Computed values

formula; space group; system; method; result; expt.
cubic BSb; -; -; r²SCAN with spin-orbit coupling; "r²SCAN valence-band split-off gap Δ_so 0.346 eV; VBM spin splitting (r2SCAN) 0.000 meV; CBM spin splitting (r2SCAN) 2 meV; ΔE_valley (VBM, r2SCAN) 0.000 meV"; -
defect chalcopyrite CdAl2S4; I-4; -; r²SCAN+rVV10; "G 23 GPa; modulus of elasticity in tension 60 GPa"; -
O3W; No. 184; temperature: 300; HSE06; "κ_ph at 300 K along the most thermally conductive direction, from the BTE at the HSE06 level 11.65 W/m-K; isotropic average of κ_l at 300 K in the absence of isotopic disorder (HSE06 Boltzmann transport calculation) 6.30 W/m-K; HSE06-BTE ratio of four-phonon to total scattering for heat-conducting modes at T = 300 K 6.4 %; phonon mean-free-path at a normalised accumulated thermal conductivity of 0.5 at 300 K (Peierls–Boltzmann equation, HSE06) 17.8 nm; κ_ph(300 K) along a from HSE06 Boltzmann transport calculations 3.42 W/m-K; b-axis lattice thermal conductivity at 300 K (HSE06, phonon BTE) 3.42 W/m-K"; -
GaN; No. 226; -; HSE06, on the structure from r²SCAN, of the electrons alone, at long wavelengths; "birefringence Δn calculated with HSE06 0.000; refractive index from the HSE06 hybrid functional 1.926"; GaN (wurtzite, P63mc): refractive index 2.6 (at 360 nm, near band-gap wavelength)